First-principles data

Within r2SCAN+rVV10, the reaction BH3(g) → BH2* + H* (dissociative adsorption; BH2 goes to the Ge atom and H to the Si atom) at the two atoms of one dimer (bare Si and bare Ge) on 2×1-reconstructed clean Si(001) (cell cross-section 2.36 nm² parallel to the surface) is found to have a ZPE correction to the activation barrier, relative to the adsorbed state of -0.05 eV, a difference in zero-point energy between the transition state and the separated reactants of 0.06 eV and a change in the pre-reaction adsorption energy on including ZPE of 0.11 eV. Within r2SCAN+rVV10, the reaction H* + H* → H2(g) (recombinative desorption) at two bonded surface atoms (Al-H and N-H) on otherwise clean AlN(10-10) surface (cell cross-section 1.23 nm² parallel to the surface) is found to have a ΔE_ZPE of activation of -0.11 eV and a zero-point energy correction to the reaction energy to the separated products of -0.22 eV.